Calculated properties

- zinc indate in Pnma, No. 62, -2.4% [100] uniaxial strain: GGA-PBEsol electron effective mass m* 0.23 m_0
- silicon in C2/m, No. 12, +1.2% [100] uniaxial strain: GGA-PBE hole effective mass mh* harmonically averaged over directions 0.244 m_0, total energy per atom referenced to zero strain 1.117 meV atom⁻¹, uniaxial stress σ (positive in tension) 1.415 GPa [observed: unstrained Si (phase not stated): hole mass 0.16 m_e (lowest hole mass)]
- ordered Zr0.5Hf0.5O2 in P-4m2, No. 115: GGA-PBE (remark: doubtful: it includes the strain energy of another functional's geometry) heat of formation -3.40 eV per atom
- LuCr6Ge6 in P6/mmm, No. 191: GGA-PBE average volume per atom 14.3 Å3/atom
- ordered InGa0.5Al0.5S3 in Cm, No. 8: SevenNet-0 (machine-learned potential) Voigt–Reuss–Hill shear modulus 20.63 GPa, aggregate Young's modulus Y (VRH) 54.95 GPa, Poisson's ratio (Voigt–Reuss–Hill average) 0.332, isotropic aggregate VP 4.534 km s⁻¹, speed of sound (shear waves, polycrystal) 2.275 km s⁻¹, elastic-constant Debye temperature TD 272.8 K
- InGaAlSb3 in Imm2, No. 44, strained +3% in shear between [010] and [100]: GGA-PBEsol (remark: doubtful: the gap is so narrow that the bands may be crossed or inverted) calculated electronic band gap 0.11 eV
- NiAs-type molybdenum mononitride, +0.75% [0001] uniaxial strain: GGA-PBEsol cell parameter a 2.821 Å, unit-cell parameter c 5.683 Å, crystal density 9.327 g/cc, average nearest-neighbor distance 2.161 Å, shortest N–X distance (X in the first shell) 2.161 Å, longest center-to-vertex distance in the N coordination polyhedron 2.161 Å [observed: unstrained MoN (hexagonal): density 9.2 g/cm³ (298 K)]
- Hg2Mg3S4Se in R3m, -2% biaxial strain in the (0001) plane: GGA-PBEsol average volume per atom 23.9 Å3/atom
- Ga2SbAs in Pmm2, +2% biaxial strain in the (001) plane: MACE-MPA-0 (machine-learned potential) average volume per atom 27.1 Å3/atom
- MgCdS2 in R3m, +1% biaxial strain in the (0001) plane: GGA-PBEsol average volume per atom 23.9 Å3/atom
- tin dioxide, free-standing 2D crystal, -1% in-plane uniaxial strain perpendicular to the shortest lattice vector: vdW-DF2 (remark: doubtful) hole effective mass mh* harmonically averaged over directions 4.126 m_0
- ordered ZrSi0.25Ge0.75 in Pmm2, No. 25: GGA-PBE average volume per atom 21.4 Å3/atom